formula	space group	system	method	remark	result
tetragonal P42/nmc HfO2	-	relaxed lattice, no epitaxial constraint	r²SCAN+rVV10	-	mean q_B(Hf) 2.74 e; mean q_B(O) -1.37 e
α-cristobalite SiO2(101) with 4.9 single silanols per nm²	-	etch step (*NH)(*O)2SiF + H(g) → (*O)2SiHF + *NH• (H• breaking the Si-N back bond, from the Si side; NH in place of one of the site's O neighbours), 1.63 nm² cell	HSE06-D3(BJ)//r²SCAN+rVV10	this method missed its lab check on barriers; semilocal DFT tends to lower or remove radicals' barriers; the product is barely a minimum; the saddle may be that of another motion	reverse barrier 0.02 eV
rhodium aluminide	Pm-3m	one Cl atom captured by the Al monovacancy, Cl with 8 Rh and 6 Al neighbors	r²SCAN	-	partial charge on chlorine from Bader analysis -0.54 e; volume of the Cl atom's Bader basin 14.5 Å^3
a-Si3N4 with 4.3 NH2/nm² and 4.3 NH/nm²	-	reaction N-H* + MoO2Br2 → N-MoO2Br* + HBr at a full inhibitor layer of acetic acid (bound by AcOH + NH2* → C2H3O2* + NH3; 4.3 per nm²), less one molecule per cell,, 1.16 nm² surface unit cell	rev-vdW-DF2//r²SCAN+rVV10	not checked against measurements; its edge-sharing tetrahedra may be unusually reactive; one patch of a glass that a learned potential made; the slab has a lower form	E_TS − E(separated reactants) 0.17 eV; ΔE‡ (from the adsorbed state) 1.24 eV; transition-state destabilization by the inhibitor (positive if raised), inhibited minus uninhibited surface at their respective best sites 0.91 eV; ΔE, separated reactants → adsorbed products -0.13 eV; reaction energy between isolated reactants and isolated products 0.14 eV